Simulation summary

## triclinic Si2H5Cl2 (P1)
r2SCAN+D4 results
theoretical density: 1.44 g/cm3

## tetragonal Fe2ThGe2 (I4/mmm)
r²SCAN results
theoretical density: 9.12 g/cm3
cohesive energy of the solid: 5.03 eV/atom
density of states at the Fermi level: 0.39 per eV per atom

## monoclinic MoSCl3 (C2/c)
r2SCAN+D4 results
theoretical density: 3.24 g/cm3
formation energy with respect to competing phases: -9 meV per atom

## orthorhombic Ni3CoMn3Mg (Pmmm)
r²SCAN results
theoretical density: 7.10 g/cm3
cohesive energy of the solid: 3.99 eV/atom
density of states at the Fermi level: 0.18 per eV per atom

## tetragonal RbSb2O5F (I-4m2)
r2SCAN+rVV10 results
theoretical density: 5.21 g/cm3
formation energy with respect to competing phases: 6 meV per atom
cohesive energy of the solid: 4.28 eV/atom

## MoReN (P63mc)
r²SCAN results
theoretical density: 14.08 g/cm3
cohesive energy of the solid: 6.27 eV/atom
density of states at the Fermi level: 0.27 per eV per atom

## HgB3O5 (P-1)
r²SCAN results
theoretical density: 4.66 g/cm3
formation energy with respect to competing phases: 28 meV per atom
cohesive energy of the solid: 5.85 eV/atom

## tetragonal Rh5Ta3B2 (P4/mbm)
GGA-PBE results
theoretical density: 13.17 g/cm3
formation energy with respect to competing phases: 219 meV per atom
cohesive energy of the solid: 6.99 eV/atom
density of states at the Fermi level: 0.74 per eV per atom

## tetragonal PdRhNdP2 (P4/nmm)
r²SCAN results
theoretical density: 8.12 g/cm3
formation energy with respect to competing phases: -25 meV per atom
density of states at the Fermi level: 0.33 per eV per atom

## monoclinic CrFeO4 (P2/c)
r²SCAN results
theoretical density: 4.94 g/cm3
cohesive energy of the solid: 4.99 eV/atom

## β-BiAsO4
GGA-PBE results
theoretical density: 7.34 g/cm3
formation energy with respect to competing phases: 14 meV per atom
cohesive energy of the solid: 4.28 eV/atom
lab value: density 7.64 g/cm³ (tetrarooseveltite, scheelite type, from X-ray cell)

## CsSrCuC4 (Cm)
r²SCAN results
theoretical density: 3.20 g/cm3
formation energy with respect to competing phases: 351 meV per atom
cohesive energy of the solid: 5.00 eV/atom

## Lu2MnS4 (Fd-3m)
r²SCAN results
theoretical density: 5.47 g/cm3
formation energy with respect to competing phases: -6 meV per atom
cohesive energy of the solid: 5.37 eV/atom
lab value: density 5.44 g/cm³ (spinel)

## tetragonal Na4K (I4/mmm)
GGA-PBE results
theoretical density: 0.94 g/cm3
cohesive energy of the solid: 0.99 eV/atom
density of states at the Fermi level: 0.55 per eV per atom

## rhombohedral Hf3Ge2B4 (R-3m), spin-paired calculation
GGA-PBE results
theoretical density: 10.19 g/cm3
cohesive energy of the solid: 6.48 eV/atom
density of states at the Fermi level: 0.16 per eV per atom

## tetragonal Tl3PS4 (P-421c)
r2SCAN+rVV10 results
theoretical density: 5.98 g/cm3
formation energy with respect to competing phases: 45 meV per atom
cohesive energy of the solid: 3.33 eV/atom
lab value: Tl3PS4 (K3PS4 type, Pnma): density 6.04 g/cm³ (X-ray density, X-ray diffraction)

## cubic WGdSrKO6 (F-43m)
r²SCAN results
theoretical density: 6.45 g/cm3
formation energy with respect to competing phases: 43 meV per atom
cohesive energy of the solid: 6.07 eV/atom

## rhombohedral MnF3 (R-3)
r2SCAN+U+rVV10 results
theoretical density: 3.76 g/cm3
formation energy with respect to competing phases: 22 meV per atom
lab value: MnF3 (triclinic, distorted rhombohedral, P-1): density 3.66 g/cm³ (powder, X-ray diffraction)

## hexagonal VTaTiB6 (P6mm)
GGA-PBE results
theoretical density: 7.45 g/cm3
formation energy with respect to competing phases: 11 meV per atom
cohesive energy of the solid: 7.09 eV/atom
density of states at the Fermi level: 0.28 per eV per atom

## monoclinic Sr4NaSb3O12 (P21/c)
r²SCAN results
theoretical density: 5.78 g/cm3
formation energy with respect to competing phases: 15 meV per atom
cohesive energy of the solid: 4.87 eV/atom
lab value: Sr4NaSb3O12 (cubic): density 5.52 g/cm³

## orthorhombic RhZrAs (Pnma)
r²SCAN results
theoretical density: 9.02 g/cm3
formation energy with respect to competing phases: -122 meV per atom
cohesive energy of the solid: 5.83 eV/atom
density of states at the Fermi level: 0.07 per eV per atom

## Ba2FeSnO6 (Cm)
r²SCAN results
theoretical density: 6.43 g/cm3
formation energy with respect to competing phases: 25 meV per atom
cohesive energy of the solid: 5.24 eV/atom

## Sn (C2/m)
r²SCAN results
theoretical density: 5.77 g/cm3
cohesive energy of the solid: 3.19 eV/atom
density of states at the Fermi level: 0.163 per eV per atom
lab value: Sn (I41/amd): cohesive energy 3.13 eV per atom; Sn (white (β), I41/amd): density 7.28 g/cm³ (298 K)

## trigonal Cu3KS2 (P-3m1)
r²SCAN results
theoretical density: 3.49 g/cm3
formation energy with respect to competing phases: -14 meV per atom
cohesive energy of the solid: 3.67 eV/atom
lab value: Cu3KS2 (CsAg3S2 type, C2/m): density 4.46 g/cm³ (X-ray density, X-ray diffraction)

## hexagonal AgBa2NaP2 (P-6m2)
r2SCAN+rVV10 results
theoretical density: 4.83 g/cm3
cohesive energy of the solid: 3.53 eV/atom

## trigonal WS2 (P31m)
GGA-PBE results
theoretical density: 6.39 g/cm3
formation energy with respect to competing phases: 206 meV per atom
cohesive energy of the solid: 5.46 eV/atom
lab value: WS2 (P63/mmc): cohesive energy 5.71 eV per atom (heats of formation); WS2 (tungstenite, hexagonal, P63/mmc): density 7.5 g/cm³ (283 K)

## Mn3(BO3)4 (R32)
GGA-PBE results
theoretical density: 3.54 g/cm3
formation energy with respect to competing phases: 89 meV per atom
cohesive energy of the solid: 5.86 eV/atom

## tetragonal GaCuBr4 (P-42c)
r²SCAN results
theoretical density: 4.31 g/cm3
formation energy with respect to competing phases: 11 meV per atom
cohesive energy of the solid: 2.78 eV/atom

## Ag2TcBr6 (R-3)
r2SCAN+rVV10 results
theoretical density: 5.56 g/cm3
formation energy with respect to competing phases: -10 meV per atom
cohesive energy of the solid: 2.95 eV/atom

## monoclinic OsUAgO6 (P21)
r²SCAN results
theoretical density: 8.48 g/cm3
cohesive energy of the solid: 5.59 eV/atom

## trigonal Ni2NaS3 (P-3m1)
r2SCAN+rVV10 results
theoretical density: 3.69 g/cm3
formation energy with respect to competing phases: 37 meV per atom
cohesive energy of the solid: 4.02 eV/atom

## hexagonal ZnLiP (P63mc)
r2SCAN+rVV10 results
theoretical density: 3.86 g/cm3
formation energy with respect to competing phases: 37 meV per atom
cohesive energy of the solid: 2.89 eV/atom